Simulation summary

Crystal & Case & Functional & Remark & Result \\
\hline
a free-standing (110) film of 8 cation layers cut from polar orthorhombic (Pca21) Hf0.5Zr0.5O2 & polar axis c, Hf and Zr in alternate planes, with 3 HF taken up on each face per 37 Å² cell & r²SCAN+rVV10 & not checked against measurements; sensitive to the arrangement of H; the k-mesh can miss a band edge & electron affinity measured from the bulk E$_C$ to the mean of the two surface vacuum levels 3.32 eV \\
unsupported 8-cation-layer (101) slab cleaved from ferroelectric o-HfO$_2$ (Pca21) & c-axis polarization, 1 H$_2$O added to each side of the slab, in-plane cell area 36 Å² & one-shot HSE06 on r²SCAN+rVV10 orbitals and geometries & not checked against measurements; it may have no barrier to the lower form; sensitive to the arrangement of H; only metastable; the k-mesh can miss a band edge & electron affinity from the bulk CBM at the positive polar surface 0.48 eV; E$_{ea}$ relative to the bulk conduction-band edge (negatively polarised face) 2.74 eV \\
unsupported (101) nanosheet comprising 5 cationic layers of t-ZrO$_2$ (P42/nmc) & ε$_∥$ = +1.5% (biaxial), both faces clean, (hkl) in the 3.6 × 3.6 × 5.2 Å setting & one-shot HSE06 on r²SCAN+rVV10 orbitals and geometries & not checked against measurements; it may have no barrier to the lower form; only metastable; the k-mesh can miss a band edge & electron affinity measured from the bulk E$_C$ to the mean of the two surface vacuum levels 2.44 eV \\